Task: estimate the r2SCAN+rVV10 result for a bilayer of SnSSe (S-Sn-Se from the bottom) on GaSe midway between AbbA BcA and AbbA CaB stacking (stacking listed bottom to top, anions in uppercase, layers strained to a common in-plane lattice constant) (remark: not checked against measurements).
Answer: ΔE relative to the AbbA BcA configuration 19.03 meV per unit cell, van der Waals gap (distance between facing atomic planes) 3.285 Å and potential step ΔV (upper minus lower vacuum) 240.7 mV

Task: estimate the r2SCAN+rVV10 result for a parallel bilayer of CdCl2 on GaSe midway between AbbA BcA and AbbA CaB stacking (sites lettered from the bottom, anions in capitals, strained to a common lattice) (remark: not checked against measurements).
Answer: ΔE relative to the AbbA BcA configuration 12.39 meV per unit cell, van der Waals gap (distance between facing atomic planes) 3.280 Å and potential step ΔV (upper minus lower vacuum) 47.4 mV